When Fe substituting for Si in zinc-blende silicon carbide (uncharged) is calculated with HSE06 hybrid DFT (remark: from a small supercell, whose images affect the defect strongly), the isotropic on-site force constant of Fe is 24.5 eV/Å².